Simulation summary

Sr3Sc2O5Te (P4/mmm) was studied in MACE-MPA-0 (machine-learned potential), where its formation enthalpy equals -3.03 eV per atom.
Within SCAN, K2CdSnS4 (I-42m) (remark: doubtful: it includes the strain energy of another functional's geometry) is found to have a formation enthalpy of -1.02 eV per atom.
monoclinic Ti<sub>5</sub>O<sub>2</sub> (C2/c, #15) was studied in HSE06 hybrid DFT (remark: doubtful: it includes the strain energy of another functional's geometry), where its formation enthalpy equals -1.65 eV per atom.
Within PET-OMAD-S (machine-learned potential), monoclinic ordered Sb<sub>8</sub>Te<sub>0.5</sub>Se<sub>2.5</sub> (P2/m, #10) (remark: doubtful: it includes the strain energy of another functional's geometry) is found to have a formation enthalpy of -0.09 eV per atom.
tetragonal Be<sub>2</sub>CuGaSe<sub>4</sub> (I-42m, #121) was studied in DFT (PBEsol), where its formation enthalpy equals -0.61 eV per atom.
Within r2SCAN meta-GGA, cubic Ce<sub>2</sub>S<sub>3</sub>O (Pn-3m, #224) is found to have a formation enthalpy of -2.15 eV per atom.
orthorhombic Cs<sub>2</sub>TaBr<sub>3</sub>ClI<sub>2</sub> (Fmm2, #42) was studied in r2SCAN meta-GGA, where its formation enthalpy equals -1.57 eV per atom.
Within r2SCAN+D3(BJ)-ATM, Cu2HfS3 (P21/m) is found to have a formation enthalpy of -1.08 eV per atom.
A sheet of TiSnS3Se (Pm) (1 layer) was studied in PET-OMat-S+D3(BJ) (machine-learned potential), where its formation enthalpy equals -0.79 eV per atom.
Within OFR2, tetragonal Mg<sub>2</sub>CuAl (P4mm, #99) (remark: doubtful: it includes the strain energy of another functional's geometry) is found to have a formation enthalpy of -0.05 eV per atom.
cubic Sr<sub>6</sub>N<sub>2</sub>BiSb (Fm-3m, #225) was studied in r2SCAN meta-GGA, where its formation enthalpy equals -1.11 eV per atom.
Within PET-MAD-S 1.6+D3(BJ) (machine-learned potential), monoclinic In<sub>2</sub>Ga<sub>2</sub>Se<sub>5</sub>Te (Cm, #8) is found to have a formation enthalpy of -0.59 eV per atom.
coesite (silica) (C2/c, #15) was studied in vdW-DF2 (remark: doubtful: it includes the strain energy of another functional's geometry), where its formation enthalpy equals -2.94 eV per atom. When SiO2 (C2/c) is measured, the formation enthalpy is -906.31 kJ/mol (coesite, 298 K).
orthorhombic Ni<sub>5</sub>PdGe<sub>3</sub> (Amm2, #38) was studied in MACE-MPA-0 (machine-learned potential), where its formation enthalpy equals -0.31 eV per atom.
Within r2SCAN meta-GGA, orthorhombic Cs<sub>2</sub>PdS<sub>2</sub> (Immm, #71) is found to have a formation enthalpy of -1.08 eV per atom.
monoclinic Tl<sub>2</sub>TiCl<sub>2</sub>Br<sub>4</sub> (C2/m, #12) was studied in r2SCAN+rVV10+SOC (remark: doubtful: it includes the strain energy of another functional's geometry), where its formation enthalpy equals -1.45 eV per atom.